We ran HSE on NaAgCdSiTe4 (I-4) (on the lattice of NaAgZnSiTe4) and found that its mean distance to the nearest neighbour is 2.629 Å and its mean distance from the Cd site to its 4 nearest neighbours is 2.809 Å. We ran r2SCAN+rVV10 on AlNi<sub>6</sub>Si (P4/mmm, No. 123) and found that its formation energy is -0.44 eV/atom.